Calculated properties

| compound | system | method | remark | result |
|---|---|---|---|---|
| unsupported (100) nanosheet comprising 6 cationic layers of antipolar Pbca-Hf0.5Zr0.5O2 | Miller indices referred to a 10.0 × 5.2 × 5.1 Å cell, alternating Hf and Zr planes, clean surface | r2SCAN+rVV10 | not checked against measurements | effective coordination number (ECoN) of cation layer 1, counted from the surface (average of the two surfaces) 5.4; effective coordination number (ECoN) of cation layer 2, counted from the surface (average of the two surfaces) 6.8; effective coordination number (ECoN) of cation layer 3, counted from the surface (average of the two surfaces) 6.9 |
| a free-standing (110) film of 8 cation layers cut from monoclinic (P21/c) HfO2 | with 1 × (O replaced by NH) on each face per 38 Å² cell | r2SCAN+rVV10 | not checked against measurements | effective coordination number (ECoN) of cation layer 1, counted from the surface (average of the two surfaces) 5.3; effective coordination number (ECoN) of cation layer 2, counted from the surface (average of the two surfaces) 6.5; effective coordination number (ECoN) of cation layer 3, counted from the surface (average of the two surfaces) 6.7; effective coordination number (ECoN) of cation layer 4, counted from the surface (average of the two surfaces) 6.7 |
| a free-standing (010) film of 6 cation layers cut from monoclinic (P21/c) ZrO2 | 2×1 cell, bare | r2SCAN+rVV10 | not checked against measurements | effective coordination number (ECoN) of cation layer 1, counted from the surface (average of the two surfaces) 5.2; effective coordination number (ECoN) of cation layer 2, counted from the surface (average of the two surfaces) 6.4; effective coordination number (ECoN) of cation layer 3, counted from the surface (average of the two surfaces) 6.5 |